Computed values

1. Ga2O3 (C2/m, monoclinic), β-gallia structure, lattice parameters b < c < a, monoclinic angle 104°, compressed in the [010] direction with transverse and shear stresses relaxed: DFT (r2SCAN) (remark: past the first instability in r2SCAN) separation of the gallium–oxygen neighbours most extended by the load at 24% applied compressive strain 2.309 Å, separation of the gallium–oxygen neighbours most extended by the load at 26% applied compressive strain 2.331 Å, separation of the gallium–oxygen neighbours most extended by the load at 28% applied compressive strain 2.367 Å, separation of the gallium–oxygen neighbours most extended by the load at 30% applied compressive strain 2.389 Å